When In on Hf's site next to S on O's site in monoclinic HfO2 (P21/c) (charge 0, spin 1/2, on the O site with 3 Hf at a mean 2.08 Å, about C1 symmetry, nucleus: O with 3 Hf at 2.08 to 2.14 Å, 2.99 Å from the atom with the most spin) is calculated with r2SCAN on HSE06 geometries (remark: this charge is never the stable one), the quadrupole coupling eQVzz/h of ¹⁷O is 1.65 MHz and the net spin on the atom (in its Voronoi cell) is 0.030 electrons. We ran r2SCAN on HSE06 geometries on Ru on Zr's site in monoclinic ZrO2 (P21/c) (charge +1, spin 3/2, about C1 symmetry, nucleus: O with 1 Ru at 2.04 Å and 3 Zr at 2.19 to 2.34 Å, 2.04 Å from the atom with the most spin) and found that its quadrupole coupling eQVzz/h of ¹⁷O is -3.31 MHz and its net spin on the atom (in its Voronoi cell) is 0.089 electrons. We ran r2SCAN on HSE06 geometries on Ga on Al's site next to interstitial Cu in alpha-Al2O3 (R-3c) (charge +2, spin 1/2, about C1 symmetry, nucleus: O with 1 Cu at 1.91 Å and 4 Al at 1.91 to 2.09 Å, 1.91 Å from the atom with the most spin) and found that its quadrupole coupling eQVzz/h of ¹⁷O is 2.64 MHz and its net spin on the atom (in its Voronoi cell) is 0.102 electrons. We ran r2SCAN on HSE06 geometries on Al on the Zr site paired with Sc on the Hf site (Al_Zr–Sc_Hf) in ordered Hf0.5Zr0.5O2 (Pc) (polar orthorhombic phase, Hf and Zr in alternate (001) planes, charge -1, spin 1/2, about C1 symmetry, nucleus: O with 1 Al at 1.94 Å, 1 Sc at 2.41 Å and 1 Zr at 2.41 Å, with the most spin) (remark: this charge is never the stable one) and found that its quadrupole coupling eQVzz/h of ¹⁷O is -12.8 MHz and its net spin on the atom (in its Voronoi cell) is 0.794 electrons. When Y on Ti's site next to Y on Ti's site in anatase TiO2 (I41/amd) (charge -1, spin 1/2, about C1 symmetry, nucleus: O with 3 Ti at 1.93 to 1.97 Å, 2.76 Å from the atom with the most spin, mean of 2 alike) is calculated with r2SCAN on HSE06 geometries, the quadrupole coupling eQVzz/h of ¹⁷O is -0.96 MHz and the net spin on the atom (in its Voronoi cell) is 0.027 electrons.